Calculations on SbCl3F6 (P-1) with r2SCAN+D4 yield a calculated band gap of 2.55 eV. Calculations on CsLa₂I₅ (I4/mcm) with HSE06+D3 yield a calculated band gap of 0.76 eV. Calculations on ThTiSiO₆ (Cm) with r2SCAN yield a calculated band gap of 3.51 eV. With r2SCAN+rVV10, we obtain for CaIn₂Se₄ (Fd-3m) a calculated band gap of 1.48 eV. Calculations on NaCl-type lanthanum phosphide with HSE06 yield a calculated band gap of 0.15 eV. With r2SCAN+rVV10, we obtain for KAu₂BiP₂ (C2/c) a calculated band gap of 0.27 eV. Calculations on Cs₂MgBr₄ (I4/mmm) with HSEsol yield a calculated band gap of 5.00 eV. Calculations on RaCdSiTe4 (I-4) with HSE06+D3 yield a calculated band gap of 1.07 eV. Calculations on In₂AlI₇ (P1) with PBEsol yield a calculated band gap of 1.94 eV. Calculations on Sr₂CoNbO₆ (Fm-3m) with HSE06 yield a calculated band gap of 3.81 eV. Calculations on Cs₆InAs₃ (P2₁/m) with HSE06 yield a calculated band gap of 1.41 eV. With r2SCAN, we obtain for TiV₂BeGe (I4/mmm) a calculated band gap of 0.00 eV.